aqueous cleavage of the Hf-O bond of Hf(OH)3-OY(OH)2(H2O) (a cluster model of doped or mixed HfO2) by HF, 1 M etchant, 3 more waters treated explicitly, bond from the metal to the incoming group forms first / LC-ωPBE-D3(BJ)/SMD//B3LYP-D4 (remark: this method missed its lab check; the change with temperature is unreliable; the metal has fewer neighbors than in many solids, so may react far more easily than its film; the metal may hold too few waters; ωB97M-V's barriers on metals are below measured ones; forms with a further bridge, which can be much lower, were left out) / log₁₀(k_TST/s⁻¹) per bond (80 °C, [etchant] = 1 M) 3.5
the aqueous cleavage of the Si-O bond of Si(NH2)2(OH)-OSiH3 (a cluster model of silicon oxynitride) by OH⁻, 3 further explicit waters, etchant at 1 mol/L, associative path / PBE0-D3(BJ)/SMD//B3LYP-D4 (remark: this method missed its lab check; the change with temperature is unreliable) / log₁₀(k_TST/s⁻¹) per bond (80 °C, [etchant] = 1 M) 3.4
the aqueous cleavage of the Si-O bond of SiF3-OSiH3 (a cluster model of SiO2) by NH3, 3 further explicit waters, etchant at 1 mol/L, associative path / r2SCAN-D4/SMD//B3LYP-D4 (remark: this method missed its lab check; the change with temperature is unreliable) / log₁₀(k_TST/s⁻¹) per bond (80 °C, [etchant] = 1 M) 1.2
breaking of the Si-O bond in Si(OH)3-OH with HF2⁻ as the aqueous etching species, no further explicit waters, etchant at 1 mol/L, associative path / ωB97M-V/C-PCM//B3LYP-D4 (remark: this method missed its lab check; the change with temperature is unreliable; with so few waters the separated reactants lie too high, so the etchant seems too reactive) / log₁₀(k_TST/s⁻¹) per bond (80 °C, [etchant] = 1 M) 7.0
B–N bond cleavage in B(OH)2-NHSiH3 (a cluster model of SiBN) by OH⁻ in aqueous solution, microsolvated by 3 extra waters, 1 mol/L etchant, associative route / PBE0-D3(BJ)/SMD//B3LYP-D4 (remark: this method missed its lab check; the change with temperature is unreliable) / log₁₀(k_TST/s⁻¹) per bond (80 °C, [etchant] = 1 M) 2.6
the aqueous cleavage of the Si-Si bond of Si(SiH3)2(OH)-SiH3 (a cluster model of silicon) by HCl, 3 further explicit waters, etchant at 1 mol/L, its parts already together, direct path with no adduct / PBE0-D3(BJ)/SMD//B3LYP-D4 (remark: this method missed its lab check; the change with temperature is unreliable) / log10 of the Eyring rate constant per bond (s⁻¹) at 80 °C and 1 M preassociated etchant -6.6
aqueous reaction of HCl with SiF3–N(SiH3)2 (a molecular model of silicon nitride) to cleave the Si–N linkage, with 3 extra water molecules treated explicitly, 1 mol L⁻¹ preassembled etchant, via an associative pathway / r2SCAN-D4/SMD//B3LYP-D4 (remark: this method missed its lab check; the change with temperature is unreliable; ωB97M-V's Si-N barriers are far below those from measured etch rates) / log10 of the Eyring rate constant per bond (s⁻¹) at 80 °C and 1 M preassociated etchant 3.5
borosilicate glass (BSG) wet-etch step in which aqueous OH⁻ cleaves the B–O bond of the model cluster [B(OH)3-OSiH3]⁻, 3 extra explicit H2O, [etchant] = 1 M, dissociative mechanism / PBE0-D3(BJ)/SMD//B3LYP-D4 (remark: this method missed its lab check; the change with temperature is unreliable; continuum solvation is poor at so high a charge) / log₁₀(k_TST/s⁻¹) per bond (80 °C, [etchant] = 1 M) 3.1
aqueous Ga(OH)2(H2O)-OGa(OH)2(H2O) + H2O2 reaction (Ga–O cleaved, etchant O–O bond preserved, Ga2O3 cluster model), 1 M etchant, 3 more waters treated explicitly, bond from the metal to the incoming group forms first / LC-ωPBE-D3(BJ)/SMD//B3LYP-D4 (remark: this method missed its lab check; the change with temperature is unreliable; the metal has fewer neighbors than in many solids, so may react far more easily than its film; the metal may hold too few waters; ωB97M-V's barriers on metals are below measured ones; forms with a further bridge, which can be much lower, were left out) / log₁₀(k_TST/s⁻¹) per bond (80 °C, [etchant] = 1 M) 5.1
borosilicate glass (BSG) wet-etch step in which aqueous OH⁻ cleaves the B–O bond of the model cluster [B(OH)2F-OSiH3]⁻, 3 extra explicit H2O, [etchant] = 1 M, dissociative mechanism / DLPNO-CCSD(T)/CBS//B3LYP-D4 plus ωB97M-V/SMD solvation (remark: this method missed its lab check; the change with temperature is unreliable; continuum solvation is poor at so high a charge) / log₁₀(k_TST/s⁻¹) per bond (80 °C, [etchant] = 1 M) -1.2
Ge–Si bond cleavage in GeH2(SiH3)-SiH3 (a cluster model of SiGe) by HCl in aqueous solution, 3 additional explicit water molecules, 1 M preassociated etchant, direct pathway without adduct formation / r2SCAN-D4/SMD//B3LYP-D4 (remark: this method missed its lab check; the change with temperature is unreliable; ωB97M-V's barriers for Ge and SiGe are far above those from measured etch rates) / log10 of the Eyring rate constant per bond (s⁻¹) at 80 °C and 1 M preassociated etchant -11.0
Si–Si bond scission by HF2⁻ in water for the silicon model cluster SiH2(OH)–SiH2SiH3, microsolvated by 3 extra waters, 1 mol/L etchant, associative route / r2SCAN-D4/SMD//B3LYP-D4 (remark: this method missed its lab check; the change with temperature is unreliable) / log₁₀(k_TST/s⁻¹) per bond (80 °C, [etchant] = 1 M) 3.6
oxidative attack of ClO⁻ on the Si–Si bond of the Si(SiH3)F2–SiH3 cluster model of Si in water, 3 additional explicit water molecules, 1 M etchant, stepwise oxidation / PBE0-D3(BJ)/SMD//B3LYP-D4 (remark: this method missed its lab check; the change with temperature is unreliable; rough, as its top isn't a saddle) / log₁₀(k_TST/s⁻¹) per bond (80 °C, [etchant] = 1 M) 5.4
aqueous cleavage of the Ge-F bond of [GeF5-F]²⁻ by water (helped by HF), 3 extra explicit H2O, [etchant] = 1 M, dissociative mechanism / LC-ωPBE-D3(BJ)/SMD//B3LYP-D4 (remark: this method missed its lab check; the change with temperature is unreliable; continuum solvation is poor at so high a charge) / log₁₀(k_TST/s⁻¹) per bond (80 °C, [etchant] = 1 M) -1.5
aqueous cleavage of the B-O bond of B(OH)2-OSi(OH)3 (a cluster model of borosilicate glass) by water (helped by ethylenediamine), microsolvated by 3 extra waters, 1 mol/L etchant, associative route / r2SCAN-D4/SMD//B3LYP-D4 (remark: this method missed its lab check; the change with temperature is unreliable) / log₁₀(k_TST/s⁻¹) per bond (80 °C, [etchant] = 1 M) 6.6
Si–N bond-breaking reaction of water, assisted by H3PO4, with the SiF-NH corner unit of a silicon nitride model cage (Si4(NH)6, remaining corners bearing H) in aqueous medium, microsolvated by 3 extra waters, 1 mol/L etchant, associative route / r2SCAN-D4/SMD//B3LYP-D4 (remark: this method missed its lab check; the change with temperature is unreliable; ωB97M-V's Si-N barriers are far below those from measured etch rates) / log₁₀(k_TST/s⁻¹) per bond (80 °C, [etchant] = 1 M) 8.2 / log₁₀(k_TST/s⁻¹) per bond (160 °C, [etchant] = 1 M) 7.4
Si–O bond cleavage in Si(OSiH3)F2-OSiH3 (a cluster model of SiO2) by HF in aqueous solution, 1 further explicit water, etchant at 1 mol/L, associative path / PBE0-D3(BJ)/SMD//B3LYP-D4 (remark: this method missed its lab check; the change with temperature is unreliable) / log₁₀(k_TST/s⁻¹) per bond (80 °C, [etchant] = 1 M) 3.4
Si–Si scission by NH3(aq) in SiH3-SiH3 (Si cluster model), extra explicit H2O: 3, etchant: 1 mol/L, pathway: direct, no adduct / r2SCAN-D4/SMD//B3LYP-D4 (remark: this method missed its lab check; the change with temperature is unreliable) / log₁₀(k_TST/s⁻¹) per bond (80 °C, [etchant] = 1 M) -10.1
aqueous cleavage of the Ti-N bond of Ti(NH2)3-NHTi(NH2)3 (a cluster model of a nitrogen-rich nitride of Ti) by HF2⁻, 1 M etchant, 3 more waters treated explicitly, bond from the metal to the incoming group forms first / ωB97M-V/C-PCM//B3LYP-D4 (remark: this method missed its lab check; the change with temperature is unreliable; the metal has fewer neighbors than in many solids, so may react far more easily than its film; the metal may hold too few waters; ωB97M-V's barriers on metals are below measured ones; forms with a further bridge, which can be much lower, were left out) / log₁₀(k_TST/s⁻¹) per bond (80 °C, [etchant] = 1 M) 8.1
Ge–O bond cleavage in GeF3-OGe(OH)3 (a cluster model of GeO2) by H3PO4 in aqueous solution, microsolvated by 3 extra waters, 1 mol/L etchant, associative route / PBE0-D3(BJ)/SMD//B3LYP-D4 (remark: this method missed its lab check; the change with temperature is unreliable) / log₁₀(k_TST/s⁻¹) per bond (80 °C, [etchant] = 1 M) 6.0 / log₁₀(k_TST/s⁻¹) per bond (160 °C, [etchant] = 1 M) 7.2
the aqueous cleavage of the Si-C bond of Si(OH)2F-CH2SiH3 (a cluster model of SiC or SiCO) by HF2⁻, 3 further explicit waters, etchant at 1 mol/L, associative path / ωB97M-V/C-PCM//B3LYP-D4 (remark: this method missed its lab check; the change with temperature is unreliable) / log₁₀(k_TST/s⁻¹) per bond (80 °C, [etchant] = 1 M) -10.0
F⁻ attack on a Si(OSiH3)3-OH cluster representing SiO2 with Si–O bond rupture in aqueous medium, microsolvated by 3 extra waters, 1 mol/L etchant, associative route / LC-ωPBE-D3(BJ)/SMD//B3LYP-D4 (remark: this method missed its lab check; the change with temperature is unreliable) / log₁₀(k_TST/s⁻¹) per bond (80 °C, [etchant] = 1 M) -3.4
oxidative attack of HO2⁻ on the Si–Si bond of the Si(OH)2F–SiH3 cluster model of Si in water, 3 additional explicit water molecules, 1 M etchant, stepwise oxidation / DLPNO-CCSD(T)/CBS//B3LYP-D4 plus ωB97M-V/SMD solvation (remark: this method missed its lab check; the change with temperature is unreliable) / log₁₀(k_TST/s⁻¹) per bond (80 °C, [etchant] = 1 M) 8.4
the aqueous cleavage of the Si-N bond of Si(NH2)3-N(SiH3)2 (a cluster model of silicon nitride) by water (helped by H2SO4), 3 further explicit waters, etchant at 1 mol/L, its parts already together, associative path / ωB97M-V/C-PCM//B3LYP-D4 (remark: this method missed its lab check; the change with temperature is unreliable; probably overstates the barrier, as another protonated group would leave first; ωB97M-V's Si-N barriers are far below those from measured etch rates) / log10 of the Eyring rate constant per bond (s⁻¹) at 80 °C and 1 M preassociated etchant -1.8 / log10 of the Eyring rate constant per bond (s⁻¹) at 160 °C and 1 M preassociated etchant 0.9
the aqueous cleavage of the Ge-O bond of Ge(OH)F2-OGe(OH)3 (a cluster model of GeO2) by HF2⁻, 3 further explicit waters, etchant at 1 mol/L, associative path / PBE0-D3(BJ)/SMD//B3LYP-D4 (remark: this method missed its lab check; the change with temperature is unreliable) / log₁₀(k_TST/s⁻¹) per bond (80 °C, [etchant] = 1 M) 7.8
the aqueous cleavage of the Si-O bond of Si(OH)3-OSi(OH)F2 (a cluster model of SiO2) by F⁻, 3 further explicit waters, etchant at 1 mol/L, associative path / ωB97M-V/C-PCM//B3LYP-D4 (remark: this method missed its lab check; the change with temperature is unreliable) / log₁₀(k_TST/s⁻¹) per bond (80 °C, [etchant] = 1 M) 7.1
the aqueous cleavage of the Si-O bond of Si(CH2Cl)(OH)2-OSiH3 (a cluster model of a low-k film or a silane's monolayer) by H3PO4, 3 further explicit waters, etchant at 1 mol/L, associative path / PBE0-D3(BJ)/SMD//B3LYP-D4 (remark: this method missed its lab check; the change with temperature is unreliable) / log₁₀(k_TST/s⁻¹) per bond (80 °C, [etchant] = 1 M) 0.3 / log₁₀(k_TST/s⁻¹) per bond (160 °C, [etchant] = 1 M) 0.5
aqueous cleavage of the Si-O bond of Si(CH3)3-OSi(OH)3 (a cluster model of a silylated oxide or low-k film) by H2O2 (keeping its O-O bond), microsolvated by 3 extra waters, 1 mol/L etchant, associative route / PBE0-D3(BJ)/SMD//B3LYP-D4 (remark: this method missed its lab check; the change with temperature is unreliable) / log₁₀(k_TST/s⁻¹) per bond (80 °C, [etchant] = 1 M) -9.3
H3O⁺-assisted cleavage of the Si–N bond by HF in water for the Si(CH3)3-NHSiH3 cluster model of SiCN, 3 additional explicit water molecules, 1 M preassociated etchant, direct pathway without adduct formation / PBE0-D3(BJ)/SMD//B3LYP-D4 (remark: this method missed its lab check; the change with temperature is unreliable; ωB97M-V's Si-N barriers are far below those from measured etch rates) / log10 of the Eyring rate constant per bond (s⁻¹) at 80 °C and 1 M preassociated etchant 7.4
the aqueous cleavage of the Ge-Si bond of Ge(OH)3-SiH3 (a cluster model of SiGe) by water, 3 further explicit waters, in pure water, associative path / ωB97M-V/C-PCM//B3LYP-D4 (remark: this method missed its lab check; the change with temperature is unreliable; ωB97M-V's barriers for Ge and SiGe are far above those from measured etch rates) / decadic logarithm of the Eyring–Polanyi rate per bond in s⁻¹ at 80 °C in neat water -15.5 / decadic logarithm of the Eyring–Polanyi rate per bond in s⁻¹ at 160 °C in neat water -11.8
aqueous-phase Si–H scission of Si(OH)F2-H by the OH⁻ ion, microsolvated by 3 extra waters, 1 mol/L etchant, associative route / DLPNO-CCSD(T)/CBS//B3LYP-D4 plus ωB97M-V/SMD solvation (remark: this method missed its lab check; the change with temperature is unreliable) / log₁₀(k_TST/s⁻¹) per bond (80 °C, [etchant] = 1 M) 1.0
aqueous reaction of HF with Si(NHSiH3)2(NH2)–NHSiH3 (a molecular model of silicon nitride) to cleave the Si–N linkage, microsolvated by 3 extra waters, 1 mol/L etchant, associative route / ωB97M-V/C-PCM//B3LYP-D4 (remark: this method missed its lab check; the change with temperature is unreliable; probably overstates the barrier, as another protonated group would leave first; ωB97M-V's Si-N barriers are far below those from measured etch rates) / log₁₀(k_TST/s⁻¹) per bond (80 °C, [etchant] = 1 M) 2.5